First-principles data

## am-InGaZnO₄, O atom (bonded to 1 In, 1 Ga and 3 Zn; 3.32 Å from the defect) at an O vacancy (charge +2; the missing O was bonded to 1 Ga and 3 Zn; nearest metals Zn at 2.1 Å, Zn at 2.6 Å, Zn at 2.7 Å, Ga at 2.9 Å and In at 3.5 Å)
HSE06 on r²SCAN geometries results
remark: such values missed their lab check; a learned potential made the glass
NQCC C_Q for ¹⁷O: -3.66 MHz